DFT results

Task: estimate the DFT-LDA result for Zr<sub>2</sub>NTe (space group P6<sub>3</sub>/mmc).
Answer: volume per atom 16.9 Å3/atom

Task: estimate the r²SCAN result for rubidium fluoride (RbF<sub>2</sub>) (space group I4/mmm).
Answer: volume per atom 18.7 Å3/atom